Computed values

At the r²SCAN level, ordered Mg₀.₅Cd₀.₅S in P3m1 shows an average volume per atom of 24.0 Å^3/atom.